tetragonal NiTi2B2 [P4/mbm] | r2SCAN | area-averaged γ of the equilibrium crystal shape (ECS): 2.796 J/m² | dominant facet family's share of the equilibrium crystal shape (ECS) area: 47 % | equilibrium crystal shape (ECS) flatness: 1 | elongation of the equilibrium crystal habit: 1.05 | sphericity of the Wulff shape: 0.94 | formation energy ΔEf for a 5 nm crystallite: -0.540 eV per atom